DFT results

When a F_i-H_i pair in monoclinic HfO2 (P21/c) (total magnetization (μB): 1 for q = -1, 0 for q = -2, metastable minimum for q = -2) is calculated with HSE06 hybrid DFT (remark: one charge is never the lowest (negative U); the pair isn't bound at some charges; one charge would lose its carrier to a band; such energies were too low in their lab check), the vertical photoionisation energy for electron release from charge state -2 is 0.66 eV.